With r²SCAN, we obtain for Pd5Bi2 (space group Cccm) a density of states at the Fermi level with spin-orbit coupling of 0.50 per eV per atom.
With r²SCAN+rVV10, we obtain for C17H13N (space group C2/c) an average partial charge on carbon by Bader partitioning of 0.03 e, an average partial charge on hydrogen by Bader partitioning of 0.06 e and an average partial charge on nitrogen by Bader partitioning of -1.32 e.
Calculations on YAu3Al2 (space group Cmmm) with r²SCAN yield a bare plasma frequency ω_pl of 5.59 eV, a root mean square (RMS) electron velocity on the Fermi surface of 8.08 ×10⁵ m/s, a ρλ of 13.6 ×10⁻¹⁶ Ω m², a minimum plasma frequency of 5.26 eV, a highest plasma frequency ω_p in any direction of 5.84 eV and an electrical resistivity times electron mean free path (ρ·λ) for transport along the best axis of 13.1 ×10⁻¹⁶ Ω m².
Calculations on Ba2Ni4Ga3Si (space group P-4m2) with r²SCAN yield an ε_2^inter(0.5 eV) of 45, an ε_2^inter(0.75 eV) of 39, an ε_2^inter(1 eV) of 28, an ε_2^inter(1.25 eV) of 20, an ε_2^inter(1.5 eV) of 20 and an ε_2^inter(2 eV) of 12.
With r²SCAN, we obtain for NbFeAl (space group Imma) a product of resistivity and electron mean free path along the least favourable axis of 30.4 ×10⁻¹⁶ Ω m².
Calculations on ABW-type CsAlSiO4 with r²SCAN yield an Al quadrupolar coupling constant C_Q (absolute value) of 0.796 MHz, a highest Al NQR frequency of 0.233 MHz, a V_zz(Si) of 0.161 ×10²¹ V/m² and an EFG asymmetry parameter η at the Si site of 0.90.
Calculations on K3AgZn2F9 (space group P-3m1) with r²SCAN yield a silver site moment of 0.52 μ_B and a zinc site moment of 0.04 μ_B.
With r²SCAN+rVV10, we obtain for HgS (space group P42/mnm) a density of states at the Fermi level with spin-orbit coupling of 0.002 per eV per atom.
With r²SCAN, we obtain for Fe3Al (space group I4/mmm) a magnetic moment of 1.85 μ_B/atom. As measured, Fe3Al (Fm-3m) has a saturation moment per atom of 1.3 μB.
Calculations on Sc2Zn3Al3 (space group Pmmm) with r²SCAN (remark: metallic, and in good metals electrons carry most of the heat) yield a B/G of 1.35, a speed of longitudinal sound waves of 6.22 km s⁻¹, a transverse sound velocity of 3.80 km s⁻¹, a Debye-averaged speed of sound of 4.19 km s⁻¹, a Debye temperature of 489 K and a minimal lattice thermal conductivity (k_min) of 1.2 W m⁻¹ K⁻¹.
With r²SCAN+rVV10, we obtain for C15H11IO2S (space group P-1) an average partial charge on carbon by Bader partitioning of 0.01 e, an average partial charge on hydrogen by Bader partitioning of 0.07 e, an average partial charge on oxygen by Bader partitioning of -1.24 e, an average partial charge on sulfur by Bader partitioning of 1.38 e and an average partial charge on iodine by Bader partitioning of 0.14 e.
Calculations on La2Mg4IrAu (space group Amm2) with r²SCAN yield a bandwidth of hyperbolic dispersion of 0.00 eV and an interband ε_2 averaged over 800–2500 nm of 34.